First-principles data

Crystal & Symmetry & Functional & Specific surface energy [J/m^2] \\
\hline
Mg₂PtCu₃(112̄0) slab & No. 166 & r²SCAN & 1.50 \\
Zr₅Pd₆Sn₉(0001) slab & No. 160 & r²SCAN & 0.22 \\